First-principles data

Within r²SCAN+U fit to orders, Monte Carlo, Tl2NiMnO6 (space group P21/c) (transition: Curie) is found to have a Curie temperature from energy mapping of 132 K.
CsMnCrBr6 (space group R3) (transition: Curie) was studied in r²SCAN+U+rVV10 fit to orders, Monte Carlo, where its Curie temperature from energy mapping equals 231 K.
CrSI (space group P42/mmc) (transition: Curie) was studied in r²SCAN+rVV10 fit to orders, Monte Carlo, where its Curie temperature from energy mapping equals 129 K.